{"compound": "NiRhSi4", "space_group": "R-3m, rhombohedral", "method": "HSE06", "bulk modulus [GPa]": 174}
{"compound": "AuCaSrP", "space_group": "F-43m, cubic", "method": "N12", "remark": "without LO-TO splitting", "highest optical phonon frequency at Γ [1/cm]": 166}
{"compound": "MoVS2Se2", "space_group": "P3m1", "system": "at 1 GPa", "method": "HSE06+D3(BJ)", "atomic volume [Å³ per atom]": 17.3}
{"compound": "PdRb2F2Cl2", "space_group": "Pmm2, orthorhombic", "method": "r2SCAN", "remark": "doubtful", "effective mass of electrons [mₑ]": 1.57}